Computed values

[r²SCAN+rVV10] BiSbBr₄Cl₂ (C2, No. 5) (remark: without LO-TO splitting): ω_max(Γ) = 217 cm^-1
[r²SCAN+rVV10] CuKrI (P4/nmm, No. 129) (remark: without LO-TO splitting): ω_max(Γ) = 163 cm^-1
[r²SCAN] AlGaLa₂O₆ (R-3, No. 148) (remark: without LO-TO splitting): ω_max(Γ) = 745 cm^-1
[HSE06+D3] Hg₃PbNa₂Cl₁₂ (C2/m, No. 12) (remark: without LO-TO splitting): ω_max(Γ) = 348 cm^-1
[r²SCAN] K2Cd2O3 (P21/c) (remark: without LO-TO splitting): ω_max(Γ) = 557 cm^-1
[r²SCAN] TaLuO₄ (I4₁/a, No. 88) (remark: without LO-TO splitting): ω_max(Γ) = 816 cm^-1